Calculated properties

formula; functional; distance to the nearest Si atom (at the easiest hop's saddle) [Å]; height above the clean surface's outermost atom (at the easiest hop's saddle) [Å]; magnitude of its Hirshfeld spin moment (at the easiest hop's saddle) [μB]
a single Cl adatom on bare Si(100), with buckled dimers (p(2×2)); r²SCAN+rVV10; 2.46; 1.28; 0.01